{"formula": "adsorbed HBr on Si-terminated Mo3Si(110) carrying 7.4 pre-adsorbed Br per nm²", "case": "1.35 nm² surface supercell", "xc": "optB88-vdW//rev-vdW-DF2", "remark": "the same calculation in rev-vdW-DF2 missed its lab check on clean surfaces; an adsorbed state may be short-lived; it binds differently on the clean surface", "adsorption energy difference from the bare surface (positive if weaker) [eV]": 0.08}
{"formula": "cubic GaAs", "case": "tin–silicon defect pair (Sn_Ga–Si_As), charge 0, C3v symmetry, local vibrational mode: the 2nd highest of 2, mainly a stretch of Sn-Si", "xc": "PBEsol at r2SCAN's lattice", "harmonic wavenumber for a supercell of 64 lattice sites with single-k-point sampling [cm⁻¹]": 359}
{"formula": "glassy LaAlO3", "case": "one H2 molecule, at one cell's bottleneck, in a ring of 1 Al, 3 La and 4 O atoms, centred 1.83 Å from the nearest atom of the undisturbed glass, closest contact H to O 1.89 Å", "xc": "PBE0-D3(BJ) on r2SCAN+rVV10 geometries", "remark": "not checked against measurements; a learned potential made the glass; for the intact gas, which may also react with the glass; a lower path may be missing", "ETS − E_gas for permeation (TS: highest point of the easiest path through the glass, gas: free-gas reference state) [eV]": 1.22}
{"formula": "initial complex of NbHF4 with BH3 on the gas-phase ligand-exchange pathway to NbH2F3 + BH2F", "case": "2S+1 = 1", "xc": "ωB97X-D3(BJ)", "scissile Nb–F bond distance [Å]": 1.85, "Mayer bond order (MBO) of the Nb–F bond cleaved during the reaction": 1.01, "scissile B–H bond distance [Å]": 1.28, "Mayer bond order (MBO) of the B–H bond cleaved during the reaction": 0.57, "Nb–H separation for the bond created by the reaction [Å]": 1.96, "Mayer bond order (MBO) of the Nb–H bond created during the reaction": 0.37}
{"formula": "metal-insulator-metal stack (amorphous HfO2, TaN(001) electrodes, O excess of 4.8 atoms/nm²)", "case": "O atom (bonded to 2 Hf at 2.01 to 2.18 Å and 1 Ta at 2.03 Å; 2.2 Å from the defect's centre; 2.1 Å into the amorphous HfO2 from the electrode's outer plane) at interstitial H (1.8 Å into the amorphous HfO2 from the electrode's outer plane) in a stack", "xc": "PBEsol ΔSCF on r2SCAN geometries", "remark": "atoms' shifts narrowly missed their lab check; one small model of the interface; the stack has a lower, rebuilt form", "O 1s core-level shift relative to the same atom in the defect-free structure [eV]": -0.28, "ΔEB^initial(O 1s) vs. the same atom without the defect [eV]": -0.32, "final-state term of ΔEB(O 1s) relative to the same atom in the defect-free model [eV]": 0.04}
{"formula": "FeAl", "sg": "Pm-3m", "case": "cleavage on the (211) plane", "xc": "r²SCAN", "remark": "this method missed its lab check; a lower, probably false magnetic state was set aside; leaves out plastic flow and lattice trapping", "Griffith fracture toughness K_Ic (min. over crack front orientations) [MPa m^0.5]": 1.28, "Griffith fracture toughness K_Ic (max. over crack front orientations) [MPa m^0.5]": 1.33}
{"formula": "cathodic reaction of [TeOF(OH)4]⁻ with 2 H⁺ and 2 e⁻ to give [TeOF(OH)2]⁻ and 2 H2O in aqueous media", "xc": "ωB97M-V/SMD//B3LYP-D4 with 12 explicit outer waters plus a DLPNO-CCSD(T) correction found without them", "remark": "the method's mean absolute error on like measurements is 0.08 V; a species may have a lower form", "standard-state reduction potential referenced to SHE [V]": 1.00}
{"formula": "hydrogenated amorphous silicon (a-Si:H) containing 10% hydrogen (H12Si108 supercell)", "case": "reaction Si-Si + HBr → Si-Br + H-Si of one molecule with one Si-Si bond, for one 2.35 Å bond taken as typical, between an attacked Si with 4 Si nearest neighbours and a leaving Si with 4, at 98°, 100° and 102° to the bond", "xc": "PBE0-D3(BJ) on r2SCAN+rVV10 geometries", "remark": "the same calculation in r2SCAN+rVV10 missed its lab check on reaction energies; a learned potential made the glass; some cells of the glass have a lower form; the molecule splits at another bond first", "ΔE_rxn (vs. free molecule + empty glass, negative = favourable) [eV]": 1.56}